- orthorhombic Pb₂ZrSnO₆ [No. 38], (100) in-plane biaxial strain of -0.75%: PBEsol m_h* (harmonic average over directions) 0.604 m_e, strain energy per atom 1.607 meV atom⁻¹, mean in-plane normal stress in the tension-positive convention -2.240 GPa
- trigonal TaMoCN [No. 156]: PBE average volume per atom 10.8 Å³/atom
- ZnGeN2 [R3m]: PBEsol (remark: doubtful: it includes the strain energy of another functional's geometry) ΔH_f -0.13 eV atom⁻¹
- monoclinic ordered In₀.₂₅Ga₀.₃₇₅Al₀.₃₇₅N [No. 6], -3% biaxial (001) strain at constant perpendicular cell length: mBJ m_h* (harmonic average over directions) 0.838 m_e